First-principles data

MoReS4, sheet, +4.5% biaxial strain in its plane / DFT-PBEsol / work function: 4.39 eV
chromium diselenide, atomically thin sheet / DFT-r2SCAN (remark: not the ground state) / work function: 6.08 eV
Re2S2SeTe, sheet / DFT-r2SCAN (remark: doubtful) / work function: 4.76 eV
vanadium(III) oxide chloride, atomically thin sheet, +2.4% in-plane biaxial strain / DFT (LDA) / work function: 5.43 eV
OsReO₆, atomically thin sheet, +3.2% in-plane biaxial strain / r2SCAN+rVV10 (remark: doubtful) / work function: 6.25 eV
NbMoS₄, atomically thin sheet / DFT-r2SCAN / work function: 6.18 eV
Cd4Se3Te, sheet / DFT (LDA) (remark: doubtful) / work function: 5.03 eV
ordered Hf₀.₂₅Zr₀.₂₅Ti₀.₅Se₂, atomically thin sheet, uniaxially strained in-plane by -0.5%, normal to a shortest lattice vector / DFT-PBEsol / work function: 5.32 eV
Sn₂NbS₆, atomically thin sheet / DFT-r2SCAN / work function: 5.77 eV
TiSSe, sheet, +4% uniaxial strain in its plane, at right angles to a shortest lattice vector / DFT (LDA) / work function: 5.61 eV
CrSbS₄, atomically thin sheet / DFT-r2SCAN (remark: not the ground state) / work function: 6.53 eV
ZrSnS₂Se₂, atomically thin sheet / DFT (LDA) (remark: doubtful) / work function: 6.37 eV
ordered NbS₁.₅Te₀.₅, atomically thin sheet, uniaxially strained by -0.8% along a shortest lattice vector / DFT-HSE06 (remark: doubtful) / work function: 5.99 eV
ordered CdSe₀.₅Te₀.₅, atomically thin sheet / DFT-r2SCAN / work function: 4.71 eV
WMo₂ReS₈, atomically thin sheet, uniaxially strained by -2% along a shortest lattice vector / r2SCAN+rVV10 / work function: 4.16 eV
AmOCl, sheet / DFT-r2SCAN (remark: doubtful) / work function: 5.48 eV